{"formula": "PtCu2Ag3", "sg": "Cm", "xc": "r2SCAN meta-GGA", "mean distance from Cu to its 12 nearest neighbours [Å]": 2.724, "mean distance from Ag to its 12 nearest neighbours [Å]": 2.809}
{"formula": "Ti2TaNbMo12", "sg": "I4/mmm", "xc": "PET-MAD-S 1.6 (machine-learned potential)", "bulk modulus [GPa]": 171}
{"formula": "SnSb3Te6", "case": "I atom occupying a Te lattice site (site 3 of 6) in a sheet, 1 out of 12", "xc": "DFT (PBEsol)", "remark": "doubtful", "work function [eV]": 4.80}
{"formula": "W3GaAl3Ge2", "sg": "C2", "case": "neutral Al vacancy (next to 3 Ga, 2 Ge and 5 W), 27 atoms per supercell, pure elements as reference", "xc": "SevenNet-0 (machine-learned potential)", "formation energy [eV]": 1.52}
{"formula": "pyrite-type PbO2", "case": "(110) facet, 7.6-Å-thick slab", "xc": "HSE12s", "calculated smallest direct gap [eV]": 1.036}
{"formula": "Ga3Al4As7", "sg": "R3", "case": "neutral As-on-Al antisite (site 2 of 2), 28-atom simulation cell", "xc": "HSE06 hybrid DFT", "calculated widest gap near the Fermi level [eV]": 0.857, "calculated gap between filled and empty levels [eV]": 0.857}
{"formula": "ScAu3O6", "sg": "P-1", "xc": "r2SCAN+rVV10", "calculated widest gap near the Fermi level [eV]": 1.386, "calculated gap between filled and empty levels [eV]": 1.386}
{"formula": "RhSb", "sg": "Pnma", "case": "(001) facet, 9.5-Å-thick slab", "xc": "r2SCAN+SOC", "remark": "doubtful: it includes the strain energy of another functional's geometry", "surface energy [J/m2]": 1.01}
{"formula": "Sr4HgPb2", "sg": "R-3m", "case": "(0001) facet, 9.2-Å-thick slab", "xc": "HSE06 hybrid DFT", "ionization energy [eV]": 2.68}
{"formula": "Fe3Co4Ge", "sg": "P4/mmm", "xc": "r2SCAN meta-GGA", "density of states within about 0.4 eV of the Fermi level [states/eV per atom]": 0.329, "spin polarisation near the Fermi level [%]": -8.34, "largest spin moment on one atom [μB]": 3.157}
{"formula": "SrCaAu2Zn2", "sg": "P-3m1", "case": "(11-20) surface, 4.5 Å film", "xc": "r2SCAN meta-GGA", "density of states within about 0.2 eV of the Fermi level [states/eV per atom]": 0.638}
{"formula": "Tl2ReCl2Br4", "sg": "C2/m", "case": "(110) facet, 5.7-Å-thick slab", "xc": "PBEsol+SOC", "remark": "not the ground state", "ionization energy [eV]": 5.61}
{"formula": "LaTiAlGe2", "sg": "I-4m2", "case": "Mo atom occupying a Ti lattice site, 1 out of 5", "xc": "DFT (PBEsol)", "density of states within about 0.4 eV of the Fermi level [states/eV per atom]": 0.742}
{"formula": "Pb2RuBiO6", "sg": "P2_1/c", "xc": "DFT (PBEsol)", "remark": "not the ground state", "formation energy [eV/atom]": -1.08}
{"formula": "C40 CrSi2", "sg": "P6_222", "case": "vanadium atom occupying a Si lattice site, 1 out of 18", "xc": "DFT (PBEsol)", "substitution energy [eV]": 1.40}
{"formula": "HRhS2", "sg": "Pmn2_1", "case": "2D slab, 1-layer slab", "xc": "TM", "remark": "doubtful: it includes the strain energy of another functional's geometry", "formation energy [eV/atom]": -0.35}